Calculated properties

| compound | system | theory | E_f [eV] |
|---|---|---|---|
| Nb2SC MAX phase | C_i^{0} defect, 32-atom cell, from the pure elements | PBEsol | 3.60 |